Compound & System & Functional & Remark & Hf 4f7/2 binding energy (referenced to the vacuum level, calibrated to one measured line) [eV] \\
\hline
amorphous HfO2 with 6.7 F per nm² & surface Hf atom (bonded to 5 O and F; 3.2 Å below the surface's top heavy atom; one of 2 alike) & r²SCAN ΔSCF on r²SCAN+rVV10 geometries & its lab check passed, but had no case like this; one small patch, and a learned potential made the glass; the surface is metastable, as it has a lower form; its calibration, in a metal, may not carry over; less sure for a transition metal in a compound & 22.53 \\